Compound	Symmetry	Case	Theory	Remark	Result
baddeleyite (ZrO₂)	-	complex formed by a Hf-for-Zr substitution and an O interstitial (Hf_Zr–Oᵢ), charge -1, spin 1/2, about C1 symmetry, nucleus: Zr with 8 O at 2.06 to 2.37 Å, 2.35 Å from the atom with the most spin	DD-PBE0 on HSE06 geometries	this charge is never the stable one	quadrupole interaction constant eQV_zz/h for zirconium-91 -33.4 MHz; net unpaired spin inside the atomic Voronoi polyhedron -0.005 electrons
HfZrO4	Pc	C on O's site next to W on Hf's site, polar orthorhombic phase, Hf and Zr in alternate (001) planes, charge +1, spin 1/2, on the O site with 2 Hf and 1 Zr at a mean 2.11 Å, about C1 symmetry, nucleus: Zr with 6 O at 2.03 to 2.26 Å and 1 C at 2.36 Å, 2.36 Å from the atom with the most spin	DD-PBE0 on HSE06 geometries	not checked against measurements; this charge is never the stable one	quadrupole interaction constant eQV_zz/h for zirconium-91 -28.3 MHz